DFT results

Calculations on Gd in place of Hf paired with a vacancy of O at the 180° domain wall on (010) in polar orthorhombic (Pca21) Hf0.5Zr0.5O2 (with the tetragonal pattern reversed and the polar layers in register, which is locally Pbca, cations ordered in planes that alternate along c, charge +1, defect at (0, 0, 0) and (0.25, -0.25, 0.25) of the non-polar parent's cell, 3-fold O site, one defect per 53 Å² of wall) with r2SCAN+rVV10 yield a distance from Gd to its nearest bonded neighbor at the lowest-energy domain-wall site of 2.15 Å, a Bader partial charge of the gadolinium atom at its most favorable site at the domain wall of 2.17 e, a shortest Gd bond length in the preferred domain of 2.14 Å and a Bader atomic charge of Gd in the domain where it is most stable of 2.17 e.